DFT (LDA) run on D019 MoCo3 in P63/mmc, -1% uniaxial strain along [1-100] finished: theoretical E_gap = 0.00 eV